cubic BaZrO$_3$, point defect Cs$_{\mathrm{Ba}}$, 1 in 8 / GGA-PBEsol / substitution energy: 4.72 eV